DFT results

1. AlLa<sub>2</sub>Th (Cmcm): phonons alone in PBEsol, at 300 K electron mean free path λ (300 K) 1.2 nm
2. ZrRuSb (F-43m): phonons alone in PBEsol, at 300 K electron mean free path λ (300 K) 1.9 nm